crystal; symmetry; system; theory; remark; change in rigid work of separation per Ti atom relative to the pure crystal [eV]; critical stress σc for rigid cleavage, estimated at the r²SCAN peak-stress opening [GPa]; peak traction change Δσ_max/σ_max,0 relative to the pure crystal (estimated at the r²SCAN peak opening) [%]
tetragonal MoSi2; I4/mmm; decohesion at a (001) layer of titanium atoms substituting for molybdenum, C11b structure with 2.44 Ti atoms per nm² (equivalently 1 per 4 2D primitive cells), neutral cell, separation between planes 1.33 Å apart, both cleavage faces terminated by Si; PBEsol on rescaled r2SCAN geometries; not checked against measurements; -0.43; 34.3; -4.3